Simulation summary

PBEsol gives the Ga_In defect (site 2 of 2) in tetragonal SrLa5In4 [#123] (substituted fraction x = 1/16) a substitution energy of 0.01 eV.